Crystal, Case, Functional, Remark, Result
bimolecular gas-phase exchange SiH(CH3)3 + Zn(C2H5)2 → Si(CH2CH3)(CH3)3 + ZnH(C2H5), -, ωB97X-D3(BJ), -, entropy of the singlet transition state relative to the separated reactants at 298 K and 1 bar -186.7 J/(mol K); ZPVE term in the enthalpy barrier for the singlet channel with respect to infinitely separated reactants 2.5 kJ/mol
polar Pca2₁ phase of Hf0.5Zr0.5O2 with 3.12 cat.% Ba and compensating vacancies on 1.56% of O sites, "(001) film at -2% biaxial strain, one quasi-random Zr16Hf15BaO63 cell", r2SCAN+rVV10, -, mass per unit volume 8.325 g/cc; effective frequency of the polar lattice vibrations 320 cm⁻¹
amorphous InGaZnO4 of low density (5.53 g/cm³), "O atom (neighbours Ga at 1.81 Å (which has 4 O), Ga at 1.83 Å (4 O), In at 2.26 Å (3 O); 2.77 Å from the defect) at an O vacancy holding one H (charge -1; as H on metal; the missing O was bonded to 4 In; nearest metals In at 1.9 Å, In at 2.0 Å, In at 2.5 Å, In at 2.7 Å and Ga at 3.6 Å)", DFT (r2SCAN), "such values missed their lab check; a learned potential made the glass; metals trap two of the electrons, and in HSE06 such forms are almost never as stable as charge +1; includes a lasting rearrangement of the glass", ¹⁷O quadrupolar coupling constant C_Q 5.73 MHz; asymmetry η_Q of the quadrupole coupling tensor 0.42
one titanium atom incorporated on the cobalt sublattice of CoSi at 3.0 Å below the Co/Si-terminated (100) face, -, RPBE on rescaled rev-vdW-DF2 geometries, the same calculation in rev-vdW-DF2 missed its lab check on pure metals, segregation energy E_seg with respect to the same type of site at a depth of 4.3 Å (negative if this site is favoured) -0.51 eV
[CrCl4(H2O)2]⁻(aq), "octahedral, quartet", B3LYP-D4/C-PCM with 12 explicit outer waters, -, mean bond length ⟨Cr–Cl⟩ 2.385 Å; average chromium–water bond length 2.016 Å; number of solute–H···OH₂ hydrogen bonds to the outer waters 4; no. of H-bonds accepted from outer H₂O 7
PhEt adsorbed on Mo(110) precovered with 8.0 O per nm², "1.12 nm² cell, PhEt: ethylbenzene", RPBE//rev-vdW-DF2, "the same calculation in rev-vdW-DF2 missed its lab check on clean surfaces; the layer rearranges into a higher form than its reference, and a lower one may exist", chemisorption or physisorption energy (negative if bound) 0.01 eV; adsorption energy difference from the bare surface (positive if weaker) 0.81 eV
W in place of one Si atom 0.4 Å below the Si-terminated NbSi2(10-12) surface, -, r2SCAN+rVV10 on rescaled rev-vdW-DF2 geometries, the same calculation in rev-vdW-DF2 missed its lab check on pure metals, E_f(W_Si) with respect to solid W and Si 2.91 eV; segregation energy E_seg with respect to the same type of site at a depth of 4.1 Å (negative if this site is favoured) 0.38 eV
α-cristobalite SiO2(101) with 4.9 single silanols per nm², "F atom (bonded to Hf; one of 4 alike) of intact adsorbed HfF4, coverage 0.61 per nm²", HSE06 ΔSCF on r2SCAN+rVV10 geometries, "its lab check passed, but had no case like this", "F 1s core ionization energy (relative to the vacuum level of the surface with no adsorbate, calibrated using one experimental peak) 690.91 eV"
"Si(111), with one CH3 on each top Si atom", "etch step (*Si)3Si(CH3) + HCl(g) → (*Si)2SiCl(CH3) + *SiH (HCl breaking the Si-Si back bond), 1.15 nm² cell", RPBE//r2SCAN+rVV10, not checked against measurements, E_ads = E(surface + reactant) − E(surface) − E(reactant) 0.03 eV; energy change on forming the product from the separated reactants 1.94 eV
In2O3 in the amorphous phase, "O atom (neighbours In at 2.16 Å (which has 5 O), In at 2.20 Å (5 O), In at 2.22 Å (5 O), In at 2.28 Å (6 O); 2.6 Å from the defect) at an O vacancy (charge +2; the missing O was bonded to 3 In; nearest metals In at 2.2 Å, In at 2.6 Å, In at 2.7 Å, In at 3.4 Å and In at 3.7 Å)", HSE06 on r2SCAN geometries, "such values missed their lab check; a learned potential made the glass; includes a lasting rearrangement of the glass; the sign means little, as η is near 1", ¹⁷O quadrupolar coupling constant C_Q 2.55 MHz; asymmetry η_Q of the quadrupole coupling tensor 0.86
surface-fluorinated monoclinic HfO2(-111) (F coverage: 18.3 atoms/nm²), "reaction Hf* + 4 F* + 2 Ga(NMe2)3(g) → Hf vacancy + HfF2(NMe2)2(g) + 2 GaF(NMe2)2(g) at a top Hf atom (originally bonded to already come out onto the surface, 6.3 Å from its site, and has 6 F), in a rebuilt form of the surface, 1.31 nm² cell", ωB97M-V//r2SCAN+rVV10, "r2SCAN+rVV10 missed its lab check on which materials etch; the surface has many rebuilt forms, and lower ones may exist; the surface is metastable, as it has a lower form", "overall reaction energy, normalized per atom removed 3.80 eV"
the reaction Al(CH3CH(CH2)CH3)2(CH2CHCH2)* → Al(CH3CH(CH2)CH3)2* + CH2CHCH2* on Al/Co-terminated CoAl(110), -, harmonic transition-state theory on optB88-vdW//rev-vdW-DF2, "the same calculation in rev-vdW-DF2 missed its lab check on barriers; no saddle, as the path falls straight to the products", "log10(k_rev/s⁻¹) at 300 °C, per site at unit coverages 10.2; log10 of the reaction probability per incident gas molecule at 300 °C 0.0"
a-Al2O3 with OH coverage of 7.2 nm⁻², "Al atom (bonded to 3 C, and to O of the surface) of intact adsorbed AlEt3, coverage 0.90 per nm²", HSE06 ΔSCF on r2SCAN+rVV10 geometries, "not checked against measurements; one small patch, and a learned potential made the glass; the surface is metastable, as it has a lower form", Al 2p3/2 core-level shift (CLS) referenced to Al with 3 bonded C neighbors in the isolated AlEt3 molecule -2.07 eV
bare Ru(0001), "surface Ru atom (bonded to 9 Ru, and to N of the adsorbate; level with the adsorbate-free surface's top heavy atom; one of 2 alike) beside intact adsorbed N2H4, coverage 0.99 per nm²", r2SCAN on r2SCAN+rVV10 geometries, -, net Bader charge of the ruthenium atom in the ground state 0.09 e; atoms-in-molecules (AIM) charge on Ru with the core vacancy present and its charge counted -0.20 e
Si0.25Ge0.75(001)-(2×1) with H background coverage around the reaction site, "reaction Si2H6(g) → SiH3* + SiH3* (dissociative adsorption) at the two atoms of one dimer (bare Si and bare Si), 2.51 nm² cell", r2SCAN+rVV10, not checked against measurements; one random arrangement of the alloy, "adsorption energy before reaction, E(adsorbed) − E(separated) -0.44 eV; E(product) − E(separated reactants) -2.63 eV"
H3PO4-induced splitting of Si(OSiH3)(OH)F-OSiH3 (SiO2 model cluster) at its Si–O bond under aqueous conditions, "3 further explicit waters, etchant at 1 mol/L, associative path", r2SCAN-D4/SMD//B3LYP-D4, this method missed its lab check; the change with temperature is unreliable, base-10 logarithm of the per-bond Eyring rate in s⁻¹ at 80 °C and an etchant concentration of 1 mol L⁻¹ 3.4; base-10 logarithm of the per-bond Eyring rate in s⁻¹ at 160 °C and an etchant concentration of 1 mol L⁻¹ 3.1